DFT results

crystal & symmetry & system & method & result \\
\hline
Ge1 O4 Ti1 & I$\bar{4}$m2 & biaxial ε$_∥$ = -1.2%, (110) plane & HISS & min. optical phonon freq. at Γ (imag. as negative) 202.2 1/cm \\
Sc3ZnIn2 & P4/mmm & - & DFT-HSE06 & atomic volume 21.1 Å³ per atom \\